{"compound": "AlScN2", "space_group": "R3m, No. 160", "system": "uniaxial strain ε = -0.8% along [1-100]", "method": "PET-MAD-S 1.6 (machine-learned potential)", "energy relative to the unstrained cell [meV/atom]": 0.476, "uniaxial stress, positive in tension [GPa]": -1.582}
{"compound": "Al2InP2As", "space_group": "I-4m2, No. 119", "system": "+3% (001) biaxial strain, out-of-plane dimension fixed", "method": "PET-OMAD-S (machine-learned potential)", "energy relative to the unstrained cell [meV/atom]": 19.15, "mean in-plane stress, positive in tension [GPa]": 4.216}
{"compound": "2H-SnS2", "space_group": "P-3m1, No. 164", "system": "uniaxial strain ε = -1.5% along [1-100]", "method": "SevenNet-l3i5+D3(BJ) (machine-learned potential)", "energy relative to the unstrained cell [meV/atom]": 1.592, "uniaxial stress, positive in tension [GPa]": -1.513}
{"compound": "cuprite (Cu2O)", "system": "+1.5% (001) biaxial strain, out-of-plane dimension fixed", "method": "rigid-ion Morse (force field)", "energy relative to the unstrained cell [meV/atom]": 3.790, "mean in-plane stress, positive in tension [GPa]": 2.992}
{"compound": "AlBNAs", "space_group": "R3m, No. 160", "system": "uniaxial strain ε = -2% along [0001]", "method": "PET-OMAD-S+D3(BJ) (machine-learned potential)", "energy relative to the unstrained cell [meV/atom]": 4.836, "uniaxial stress, positive in tension [GPa]": -6.554}
{"compound": "zinc-blende CdS", "space_group": "F-43m", "system": "+1.2% biaxial strain in the (001) plane", "method": "PBEsol", "remark": "doubtful", "energy relative to the unstrained cell [meV/atom]": 0.916}
{"compound": "Ni2Ga3", "space_group": "P-3m1", "system": "+2% biaxial strain in the (0001) plane, other dimensions held", "method": "PET-OMAD-S (machine-learned potential)", "energy relative to the unstrained cell [meV/atom]": 9.536, "mean in-plane stress, positive in tension [GPa]": 5.325}
{"compound": "wurtzite AlN", "space_group": "P6_3mc, No. 186", "system": "under biaxial strain of -0.5% in the (0001) plane", "method": "MEAM (force field)", "energy relative to the unstrained cell [meV/atom]": 0.584, "mean in-plane stress, positive in tension [GPa]": -1.817}
{"compound": "GaAlN2", "space_group": "P3m1", "system": "+3% biaxial strain in the (0001) plane", "method": "rSCAN", "energy relative to the unstrained cell [meV/atom]": 27.05, "mean in-plane stress, positive in tension [GPa]": 12.80}
{"compound": "Si2GeSn", "space_group": "P-4m2", "system": "-1% biaxial strain in the (001) plane", "method": "r2SCAN", "energy relative to the unstrained cell [meV/atom]": 2.116, "mean in-plane stress, positive in tension [GPa]": -1.372}
{"compound": "AlB2-type TiB2", "system": "under biaxial strain of +2% in the (0001) plane", "method": "PBE", "energy relative to the unstrained cell [meV/atom]": 13.56, "mean in-plane stress, positive in tension [GPa]": 12.40}
{"compound": "zinc-blende GaSb", "space_group": "F-43m", "system": "+2% uniaxial strain along [001]", "method": "SevenNet-l3i5+D3(BJ) (machine-learned potential)", "energy relative to the unstrained cell [meV/atom]": 1.149, "uniaxial stress, positive in tension [GPa]": 0.680}
{"compound": "hexagonal close-packed Ag", "system": "under biaxial strain of +0.5% in the (0001) plane", "method": "EAM (force field)", "energy relative to the unstrained cell [meV/atom]": 0.511, "mean in-plane stress, positive in tension [GPa]": 0.943}
{"compound": "ZnMg3O4", "space_group": "P4/mmm, No. 123", "system": "-2.4% (001) biaxial strain, out-of-plane dimension fixed", "method": "r2SCAN", "energy relative to the unstrained cell [meV/atom]": 15.72, "mean in-plane stress, positive in tension [GPa]": -11.63}
{"compound": "SrC2-I", "system": "uniaxial strain ε = +2% along [110]", "method": "r2SCAN", "energy relative to the unstrained cell [meV/atom]": 2.053, "uniaxial stress, positive in tension [GPa]": 1.721}
{"compound": "hexagonal Na3Sb", "space_group": "P63/mmc", "system": "-1% biaxial strain in the (0001) plane", "method": "PET-OMat-S (machine-learned potential)", "energy relative to the unstrained cell [meV/atom]": 0.954, "mean in-plane stress, positive in tension [GPa]": -0.521}
{"compound": "NaNCO", "space_group": "R3m", "system": "+2.4% biaxial strain in the (0001) plane, other dimensions held", "method": "r2SCAN", "energy relative to the unstrained cell [meV/atom]": 2.128, "mean in-plane stress, positive in tension [GPa]": 1.190}
{"compound": "rock-salt PbSe", "space_group": "Fm-3m, No. 225", "system": "under biaxial strain of -0.8% in the (001) plane", "method": "PBEsol", "energy relative to the unstrained cell [meV/atom]": 1.802, "mean in-plane stress, positive in tension [GPa]": -1.244}
{"compound": "rhombohedral Al4C3", "system": "under biaxial strain of -1.6% in the (0001) plane", "method": "PBEsol", "energy relative to the unstrained cell [meV/atom]": 8.359, "mean in-plane stress, positive in tension [GPa]": -7.503}
{"compound": "rock-salt TiC", "space_group": "Fm-3m, No. 225", "system": "under biaxial strain of +0.8% in the (001) plane", "method": "MEAM (force field)", "energy relative to the unstrained cell [meV/atom]": 2.461, "mean in-plane stress, positive in tension [GPa]": 4.490}
{"compound": "InAlN2", "space_group": "R-3m", "system": "-1% biaxial strain in the (0001) plane", "method": "PBE", "energy relative to the unstrained cell [meV/atom]": 3.266, "mean in-plane stress, positive in tension [GPa]": -4.937}
{"compound": "zinc-blende ZnSe", "space_group": "F-43m", "system": "-1% biaxial strain in the (001) plane", "method": "AM05", "energy relative to the unstrained cell [meV/atom]": 0.968, "mean in-plane stress, positive in tension [GPa]": -0.700}
{"compound": "α-Ti", "system": "under biaxial strain of -0.8% in the (0001) plane", "method": "GFN1-xTB (tight binding)", "energy relative to the unstrained cell [meV/atom]": 1.920, "mean in-plane stress, positive in tension [GPa]": -2.233}
{"compound": "zinc-blende InP", "space_group": "F-43m", "system": "-1.5% uniaxial strain along [001]", "method": "PET-OMat-S (machine-learned potential)", "energy relative to the unstrained cell [meV/atom]": 0.886, "uniaxial stress, positive in tension [GPa]": -0.735}